Computed values

Task: estimate the DD-r²SCANH result for silicon tetrachloride [I4̄3m, #217].
Answer: threshold energy for strong absorption (10 per micrometer) 11.04 eV, extinction coefficient at 589 nm 0.000 and extinction coefficient at 193 nm 0.000

Q: What does r²SCAN+SOC give for TaNbNi2Si2 [Pmn21] (at 8 GPa)?
A: The mean density of states in a window of roughly ±0.4 eV centred on EF is 0.546 states/eV per atom.